Crystal	Space group	Theory	Average volume per atom [Å^3/atom]
HfTi2N3	C2/m	DFT (r2SCAN)	10
AlIn2MgSb3Te	No. 1	r2SCAN+rVV10	33
Cs2F6GaIn	No. 166	DFT (r2SCAN)	21
WPt2	Cmcm	DFT (r2SCAN)	15